[DFT (LDA)] AgGaSO (Pc), P1 order with 50% unlike pairs: hole mass (harmonic mean over directions) = 1.114 m_e, energy relative to the I212121 order = 13.07 meV/atom
[PET-OMAD-S (machine-learned potential)] Rh5Cu2 (Immm), +1.2% uniaxial strain along [001]: volume = 13 Å³/atom
[DFT (PBEsol)] MnCuS2 (R-3m): formation energy = -0.4 eV/atom
[optB88-vdW] YNi2Pb (P63/mmc): density of states within about 0.2 eV of the Fermi level = 0.634 states/eV per atom
[GFN1-xTB (tight binding)] In5GaP6 (P3m1) (remark: without LO-TO splitting): highest zone-center phonon = 364 cm-1
[hybrid DFT (HSE06)] HfZrMoTiO8 (P222): theoretical band gap = 2.0 eV
[hybrid DFT (HSE06)] ordered PbSe0.5Te0.5, 2D slab: theoretical smallest direct gap = 1.401 eV
[MACE-MPA-0+D3(BJ) (machine-learned potential)] La2CCl2 (P-3m1): elastic constant C44 = 14.70 GPa, Poisson's ratio (Hill average) = 0.300
[SevenNet-0 (machine-learned potential)] Pb2Sc2O5 (P4/mmm) (remark: without LO-TO splitting): highest zone-center phonon = 683 cm-1
[PET-OMat-S+D3(BJ) (machine-learned potential)] As2SSe2 (R-3m): elastic constant C44 = 14.72 GPa, Poisson's ratio (Hill average) = 0.238
[r²SCAN+D3(BJ)] C18H12Br4 (P-1), at 2 GPa: longest distance from C to its first shell of neighbours = 1.436 Å, change in volume = -11.92 %
[r²SCANh] SrPbSn2O6 (I-42m): theoretical band gap = 3.0 eV
[DFT (r2SCAN)] Nb3Mo3PbGe (R3), +2% uniaxial strain along [0001]: mean transverse strain = -0.614 %
[DFT (r2SCAN)] Mo3Ir2NiSi3 (P3m1), on the lattice of Mo3Co2NiSi3: mean distance to the nearest neighbour = 2.347 Å, mean distance from the Ir site to its 8 nearest neighbours = 2.468 Å
[MS-B86bl] TaNbPt (P4/nmm): volume = 17 Å³/atom
[MACE-MPA-0 (machine-learned potential)] Ti2Mg5 (R-3m): formation energy = 0.1 eV/atom